DFT results

1. Pt4S3Te (Pm): r2SCAN+rVV10 mean distance between the Pt site and its first-shell neighbors 2.590 Å
2. Cl5F3Pt2 (Cm): GGA-PBEsol mean distance between the Pt site and its first-shell neighbors 2.171 Å